Simulation summary

Compound, Space group, Case, Theory, Remark, Result
RbMgBO₃, P2₁3, "neutral Mg vacancy defect (VMg), 24-atom supercell", r2SCAN+SOC, -, cell spin magnetic moment 2 μ_B; highest spin moment of any atom 0.324 μ_B; max. abs. orbital moment on a single atom 0.003 μ_B
K₂UO₄ (potassium monouranate), I4/mmm, "vanadium on the U site, 1 of 5 replaced", DFT-r2SCAN, -, cell spin magnetic moment 0.999 μ_B; highest spin moment of any atom 0.130 μ_B
Rb₂PtTe₂, C2/m, "Li on the Pt site (LiPt), 1 of 7 replaced", DFT-HSE06, doubtful, cell spin magnetic moment 1 μ_B
Sr₂Mn₂OSe₂F₂, I4/mmm, "S on the Se site (SSe), 1 of 8 replaced", r2SCAN+rVV10, -, cell spin magnetic moment 0.000 μ_B; highest spin moment of any atom 4.134 μ_B
NiIn₂GeO₆, R3, "Ga on the Ge site (GaGe), 1 of 4 replaced", DFT-PBEsol, -, cell spin magnetic moment 7 μ_B; highest spin moment of any atom 1.553 μ_B
Cu₃Mo₂O₉, P1̄, "Se on the Cu site (SeCu) (site 1 of 3), 1 of 6 replaced", vdW-DF, -, cell spin magnetic moment 1.002 μ_B; highest spin moment of any atom 0.324 μ_B
NiV₂O₆ (nickel(II) metavanadate), Amm2, "Sn on the vanadium site (Sn_V) (7-fold site), 1 of 8 replaced", DFT-PBEsol, "doubtful: the moment doesn't fit the electron count, so bands are partly filled on this k-mesh", cell spin magnetic moment 6.378 μ_B; highest spin moment of any atom 1.452 μ_B
MgCoO₃, R3̄, "F on the O site (FO), 1 of 24 replaced", vdW-DF-C09, -, cell spin magnetic moment 7 μ_B; highest spin moment of any atom 0.712 μ_B